Computed values

1. RbKRhF6 (F-43m, cubic), -1.5% uniaxial strain along [001]: DFT (PBE) net magnetization 0.11 μ_B/atom
2. Co3PdSi8 (C2/m, monoclinic): r2SCAN meta-GGA V/N 13.2 Å³ per atom
3. Ge2Au2Te5 (P-3m1), -0.8% uniaxial strain along [1-100]: rev-vdW-DF2 (remark: doubtful) electronic density of states near the Fermi level (within about 0.2 eV) 0.407 states/eV per atom
4. TiTaIr4 (F-43m): DFT (PBE) electronic density of states near the Fermi level (within about 0.2 eV) 1.326 states/eV per atom
5. CdZnSeTe (Pm), +1% biaxial strain in the (001) plane: DFT (PBE) effective mass of electrons 0.06 m₀
6. ordered Sn0.25Si0.75 (Fmm2, orthorhombic), -0.75% biaxial strain in the (010) plane: SevenNet-l3i5 (machine-learned potential) (remark: without LO-TO splitting) ω_max(Γ) 445 cm-1
7. CdF2, 2D form: PBE0@PBE electron affinity χ 4.08 eV
8. WMoSe4 (P-6m2): optB88-vdW (remark: without LO-TO splitting) ω_max(Γ) 335 cm-1
9. ordered TiS0.5Se0.75Te0.75 (P3m1, trigonal): r2SCAN+rVV10 V/N 23.8 Å³ per atom
10. SrPbTi2O6 (I-42m, tetragonal): BLYP (remark: doubtful) effective mass of electrons 0.66 m₀
11. BaPb2As2O8 (P1), +2% biaxial strain in the (010) plane: DFT (PBE) harmonic average of the effective mass of holes over crystal directions 1.762 m₀, ΔE vs. the undeformed cell 3.156 meV/atom, average in-plane stress (tensile positive) 1.459 GPa
12. ZrGeO4 (P4/mmm): HSEsol calculated minimum direct band gap 0.360 eV